With r2SCAN, we obtain for Y4Co2Zn3 (space group P2/m, monoclinic) (remark: metallic, and in good metals electrons carry most of the heat) a ratio of bulk to shear moduli (K/G) of 2.22, a longitudinal sound velocity of 4.16 km/s, a transverse sound velocity of 2.21 km/s, a mean acoustic wave velocity of 2.47 km/s, a Debye temperature of 268 K and a minimum lattice thermal conductivity of 0.63 W m-1 K-1.

With r2SCAN, we obtain for Ti2NiPdGe2 (space group Pm, monoclinic) a VB1–VB2 splitting of 0.01 eV.

With r2SCAN+rVV10 shifted to the HSE06 gap, we obtain for K4Ta2S11 (space group P-1) a refractive index for 589 nm light polarised at an angle of 51° to the a-axis of 2.31, a principal index of refraction at λ = 589 nm with vibration direction 38° from c of 2.40 and a principal refractive index at 589 nm (38° from b) of 2.42.

Calculations on Zr5NiPb3 (space group P6_3/mcm, hexagonal) with r2SCAN yield a real part of the dielectric function at 633 nm of 7.3 and an imaginary part of the dielectric function at 633 nm of 17.

With r2SCAN+rVV10, we obtain for artroeite (PbAl(OH)2F3) an elastic stiffness constant C45 of 7.1 GPa, an elastic stiffness constant C46 of 0.9 GPa and an elastic stiffness constant C56 of 1.9 GPa.

Calculations on ErPdCu4 (space group F-43m, cubic) with r2SCAN yield a real part of the dielectric function at 633 nm of -2.2 and an imaginary part of the dielectric function at 633 nm of 14.

With r2SCAN, we obtain for HfRu3B (space group Pm-3m) a plasma energy ħω_p of 4.48 eV, an rms Fermi velocity ⟨v_F²⟩^(1/2) of 5.12 ×10⁵ m/s and a ρ0 × λ of 13.3 ×10⁻¹⁶ Ω m².

Calculations on Ra3MnNb2O9 (space group P-3m1, trigonal) with HSE06 yield a highest Mn on-site moment magnitude within atom-centered spheres of 4.30 μ_B.

With r2SCAN, we obtain for Nb6NiPd (space group I4/mmm, tetragonal) a mean atoms-in-molecules (AIM) basin volume for Nb of 16.4 Å3, a mean atoms-in-molecules (AIM) basin volume for Ni of 16.0 Å3 and a mean atoms-in-molecules (AIM) basin volume for Pd of 19.5 Å3.

With r2SCAN, we obtain for Ca2LaGe4 (space group Immm, orthorhombic) a mean atomic volume of 24 A^3/atom.

Calculations on YCo4Ga (space group F-43m, cubic) with r2SCAN yield a number of 4p electrons per gallium atom in filled states of 2.5 and a mean energy of the filled gallium 4p states measured from the Fermi level of -3.28 eV.

Calculations on Sr6BiAl(BO3)6 (space group R-3, rhombohedral) with r2SCAN yield an elastic stiffness constant C11 of 138 GPa, an elastic stiffness constant C12 of 47.3 GPa, an elastic stiffness constant C13 of 63.7 GPa, an elastic stiffness constant C33 of 196 GPa, an elastic stiffness constant C44 of 43.9 GPa and an elastic stiffness constant C14 of -0.8 GPa.

With r2SCAN, we obtain for NbMo3Mn8 (space group P3m1, trigonal) a ΔHf of 0.1 eV/atom.

Calculations on copper(I) tetracyanoborate (space group P-43m, cubic) with r2SCAN with spin–orbit coupling yield a SOC-induced valence-band spin splitting of 0.00 meV and a conduction band spin-splitting energy of 0.00 meV.

Calculations on Ba2PtIn (space group Amm2, orthorhombic) with r2SCAN yield a real part of the dielectric function at 633 nm of -0.06 and an imaginary part of the dielectric function at 633 nm of 14.

With r2SCAN, we obtain for La3Ni2Ir7 (space group R-3m, rhombohedral) an ε2^inter(0.5 eV) of 67, an ε2^inter(0.75 eV) of 58, an ε2^inter(1 eV) of 60, an ε2^inter(1.25 eV) of 53, an ε2^inter(1.5 eV) of 46 and an ε2^inter(2 eV) of 31.

With r2SCAN, we obtain for Ac3RuO6(BO3) (space group P63) a mean atomic volume of 15 A^3/atom.

With r2SCAN, we obtain for BaAg2Ga (space group R-3m, rhombohedral) an unscreened Drude plasma frequency ħω_p of 5.07 eV, a minimum principal-axis bare plasma energy ħω_p,min of 1.90 eV, an energy of the lowest-lying plasmon of 2.88 eV, a width of the transparent region above the plasmon frequency of 0.00 eV, a localised surface plasmon Q factor (−ε1/ε2) for 633 nm light of 0.88 and a solar absorptivity of the opaque material of 36 %.

Calculations on Ca3RhGe3 (space group Cmcm) with r2SCAN yield a real part of the dielectric function at 633 nm of 3.3 and an imaginary part of the dielectric function at 633 nm of 21.

With r2SCAN, we obtain for La3Cu4P4O2 (space group I4/mmm, tetragonal) a small-sphere absorption in water over the 400–700 nm range of 9.2 μm²/μm³ and a small-sphere absorption in water over the 700–1350 nm range of 6.0 μm²/μm³.

Calculations on Ti3AgN (space group Pm-3m) with r2SCAN yield a real part of the dielectric function at 633 nm of 5.2 and an imaginary part of the dielectric function at 633 nm of 23.

Calculations on Zr4Ir7Ga6 (space group Im-3m, cubic) with r2SCAN yield a plasma energy ħω_p of 2.13 eV, an rms Fermi velocity ⟨v_F²⟩^(1/2) of 1.78 ×10⁵ m/s, a ρ0 × λ of 21.4 ×10⁻¹⁶ Ω m² and a spin polarisation of the current of 38 %.

Calculations on ilmenite-type LiNbO3 (space group R-3) with r2SCAN yield a ratio of bulk to shear moduli (K/G) of 2.22, a longitudinal sound velocity of 5.73 km/s, a transverse sound velocity of 3.04 km/s, a mean acoustic wave velocity of 3.39 km/s, a Debye temperature of 453 K and a minimum lattice thermal conductivity of 1.3 W m-1 K-1. Measurements on LiNbO3 (R3c) find a longitudinal speed of sound of 7.4 km/s, a transverse speed of sound of 3.57 km/s and a Debye temperature of 571 K (single crystal, from elastic constants, niobium-rich crystal, from measured elastic constants).

Calculations on Li4Tm3ScSe8 (space group R-3m, rhombohedral) with r2SCAN yield an electron effective mass of 0.64 mₑ.

Calculations on CaBiMn2O6 (space group Pmn2_1, orthorhombic) with r2SCAN+U yield a net magnetization of 0.7 μB per atom.

Calculations on Ta2Pt9Al (space group P4/mmm) with r2SCAN yield a size of the Al NMR quadrupolar coupling CQ of 1.11 MHz and a highest Al NQR frequency of 0.332 MHz.

With r2SCAN, we obtain for La2(HPO3)3·2H2O (space group P-1) a number of 3p electrons per phosphorus atom in filled states of 1.4, a band center ε_3p − E_VBM of occupied P states of -4.79 eV, a number of 2p electrons per oxygen atom in filled states of 4.9 and a band center ε_2p − E_VBM of occupied O states of -2.34 eV.

With r2SCAN, we obtain for Na3PuV2Se6 (space group C2/m, monoclinic) a Pu-site μ_spin magnitude (incl. SOC) of 4.23 μ_B, a V-site μ_spin magnitude (incl. SOC) of 2.18 μ_B and a total spin magnetic moment with spin-orbit coupling of 8.86 μB per formula unit.

Calculations on Sr4IrSn8 (space group Pmm2, orthorhombic) with r2SCAN yield a mean atoms-in-molecules (AIM) basin volume for Sr of 21.3 Å3, a mean atoms-in-molecules (AIM) basin volume for Ir of 27.8 Å3 and a mean atoms-in-molecules (AIM) basin volume for Sn of 34.6 Å3.

With r2SCAN, we obtain for uranyl molybdate (space group P2_1/c, monoclinic) an average partial charge on uranium by Bader partitioning of 3.13 e, an average partial charge on molybdenum by Bader partitioning of 2.77 e and an average partial charge on oxygen by Bader partitioning of -0.98 e.

Calculations on Rh5Ga2As (space group Pbam, orthorhombic) with r2SCAN yield a real part of the dielectric function at 633 nm of 1.4 and an imaginary part of the dielectric function at 633 nm of 29.

With r2SCAN+rVV10, we obtain for Sn4AsSe3 (space group I4/mmm, tetragonal) a worst-axis ρ0λ of 38.5 ×10⁻¹⁶ Ω m².